Simulation summary

alpha-Al2O3 [R-3c], interstitial C, charge -2, no free-carrier scattering, 1e20 defects/cm³, averaged over directions by r²SCAN + T-matrix and Boltzmann transport (remark: this method missed its lab check on dopants that give free carriers; the defect's scattering is probably a little low) => κ$_{L}$ (300 K, boundary MFP 20 nm) 10.3 W/m·K, κ$_{L}$ (300 K, boundary MFP 100 nm) 15.7 W/m·K, κ$_{L}$ (300 K, boundary MFP 1000 nm) 22.6 W/m·K
alpha-Ga$_{2}$O$_{3}$ [R-3c, No. 167], sulfur replacing oxygen (S$_{\mathrm{O}}$), neutral defects, 1 × 10²⁰ cm⁻³, directionally averaged by r²SCAN + T-matrix and Boltzmann transport (remark: this method missed its lab check) => lattice thermal conductivity at 300 K with defect scattering from the mass difference only 16.3 W/m·K, lattice thermal conductivity at 300 K with defect scattering from force-constant changes only 14.7 W/m·K
ZnTe [F-43m], Sn on Te's site, charge -2, no free-carrier scattering, 1e20 defects/cm³ by r²SCAN + T-matrix and Boltzmann transport (remark: this method missed its lab check on dopants that give free carriers; the defect's scattering is probably a little low; the change in the bonds probably reaches beyond the atoms calculated) => lattice thermal conductivity at 300 K with defect scattering from force-constant changes only 13.6 W/m·K
4H-SiC, barium replacing carbon (Ba$_{\mathrm{C}}$), 4H, C(h) site, charge state +2, 2 unpaired electrons, free-carrier scattering neglected, directionally averaged by PBEsol (partly with r²SCAN force constants) + T-matrix and Boltzmann transport (remark: the same calculation in r2SCAN missed its lab check on dopants that give free carriers; the defect's scattering is probably a little low; leaves out scattering by the defect's spin or reorientation; rough, as it's largely extrapolated to long waves; from a small supercell, whose images affect the defect strongly; sensitive to a small gap between the defect's levels) => k$_{L}$ (300 K, defect conc. 1e21 cm⁻³) 28.5 W/m·K
c-In$_{2}$O$_{3}$, yttrium replacing indium (Y$_{\mathrm{In}}$), In site with C2 symmetry, charge state +2, free-carrier scattering neglected by HSE06 (partly with r²SCAN force constants) + T-matrix and Boltzmann transport (remark: the same calculation in r2SCAN missed its lab check on dopants that give free carriers; the defect's scattering is probably a little low) => lattice thermal conductivity κ$_{L}$ (300 K, 1e17 defects/cm³) 12.8 W/m·K, lattice thermal conductivity at 300 K for a defect concentration of 1 × 10¹⁸ cm⁻³ 12.7 W/m·K, κ$_{L}$ at 300 K with 1 × 10¹⁹ defects/cm³ 12.5 W/m·K, k$_{ph}$ (300 K, defect conc. 1e20 cm⁻³) 11.1 W/m·K, k$_{L}$ (300 K, defect conc. 1e21 cm⁻³) 6.88 W/m·K
InP, interstitial carbon atom (C$_{\mathrm{i}}$), charge state +2, free-carrier scattering neglected by HSE06 (partly with r²SCAN force constants) + T-matrix and Boltzmann transport (remark: the same calculation in r2SCAN missed its lab check on dopants that give free carriers; the defect's scattering is probably a little low; from a small supercell, whose images affect the defect strongly) => lattice thermal conductivity κ$_{L}$ (300 K, 1e17 defects/cm³) 69.2 W/m·K, lattice thermal conductivity at 300 K for a defect concentration of 1 × 10¹⁸ cm⁻³ 57.3 W/m·K, κ$_{L}$ at 300 K with 1 × 10¹⁹ defects/cm³ 35.8 W/m·K, k$_{ph}$ (300 K, defect conc. 1e20 cm⁻³) 16.9 W/m·K
AlN, interstitial titanium atom (Ti$_{\mathrm{i}}$), defect conc. 1E20/cm3, q = +2, 2 unpaired e⁻, excl. free-carrier scattering by r²SCAN + T-matrix and Boltzmann transport (remark: this method missed its lab check on dopants that give free carriers; the defect's scattering is probably a little low; leaves out scattering by the defect's spin or reorientation) => κ$_{lat}$ perpendicular to c at 300 K 160 W/m·K, κ$_{L}$ ∥ c at 300 K 133 W/m·K
monoclinic HfO$_{2}$ [P2$_{1}$/c, No. 14], interstitial carbon atom (C$_{\mathrm{i}}$), neutral defect, directionally averaged by r²SCAN + T-matrix and Boltzmann transport (remark: this method missed its lab check; the host's anharmonic force constants fit less well than usual; its structure depends on the supercell's size) => lattice thermal conductivity κ$_{L}$ (300 K, 1e17 defects/cm³) 13.0 W/m·K, lattice thermal conductivity at 300 K for a defect concentration of 1 × 10¹⁸ cm⁻³ 13.0 W/m·K, κ$_{L}$ at 300 K with 1 × 10¹⁹ defects/cm³ 12.8 W/m·K, k$_{ph}$ (300 K, defect conc. 1e20 cm⁻³) 11.4 W/m·K, k$_{L}$ (300 K, defect conc. 1e21 cm⁻³) 6.86 W/m·K
GaN, cobalt replacing gallium (Co$_{\mathrm{Ga}}$), +2 charge state, 1 × 10²⁰ defects per cm³, excluding scattering by free carriers, isotropic average by HSE06 (partly with r²SCAN force constants) + T-matrix and Boltzmann transport (remark: the same calculation in r2SCAN missed its lab check on dopants that give free carriers; the defect's scattering is probably a little low; the change in the bonds probably reaches beyond the atoms calculated; from a small supercell, whose images affect the defect strongly) => κ$_{L}$ (300 K, boundary MFP 20 nm) 17.1 W/m·K, κ$_{L}$ (300 K, boundary MFP 100 nm) 39.7 W/m·K, κ$_{L}$ (300 K, boundary MFP 1000 nm) 85.0 W/m·K
zinc-blende ZnSe [F-43m], Si on Se's site, neutral, 2 unpaired electrons, 1e20 defects/cm³ by r²SCAN + T-matrix and Boltzmann transport (remark: this method missed its lab check; leaves out scattering by the defect's spin or reorientation; rough, as its electronic state depends on the k-points) => lattice thermal conductivity at 300 K with defect scattering from the mass difference only 17.1 W/m·K, lattice thermal conductivity at 300 K with defect scattering from force-constant changes only 9.28 W/m·K
c-BAs, interstitial phosphorus atom (P$_{\mathrm{i}}$), charge state +1, free-carrier scattering neglected by HSE06 (partly with r²SCAN force constants) + T-matrix and Boltzmann transport (remark: the same calculation in r2SCAN missed its lab check on dopants that give free carriers; from a small supercell, whose images affect the defect strongly) => lattice thermal conductivity κ$_{L}$ (300 K, 1e17 defects/cm³) 1570 W/m·K, lattice thermal conductivity at 300 K for a defect concentration of 1 × 10¹⁸ cm⁻³ 1230 W/m·K, κ$_{L}$ at 300 K with 1 × 10¹⁹ defects/cm³ 450 W/m·K, k$_{ph}$ (300 K, defect conc. 1e20 cm⁻³) 88.3 W/m·K
diamond cubic Si [Fd-3m], K on Si's site, neutral, 1 unpaired electron, K relaxed off the site, 1e20 defects/cm³ by HSE06 (partly with r²SCAN force constants) + T-matrix and Boltzmann transport (remark: the same calculation in r2SCAN missed its lab check; leaves out scattering by the defect's spin or reorientation; from a small supercell, whose images affect the defect strongly; rough, as an atom is too loosely held to be harmonic) => lattice thermal conductivity at 300 K with defect scattering from the mass difference only 162 W/m·K, lattice thermal conductivity at 300 K with defect scattering from force-constant changes only 57.0 W/m·K